Computed values

vdW-DF-C09 run on La₄AlIn₃O₄ in No. 107 (remark: doubtful: it includes the strain energy of another functional's geometry) finished: excess enthalpy over a mechanical mixture of P4/nmm LaInO and P4/nmm LaAlO = 2.597 meV/atom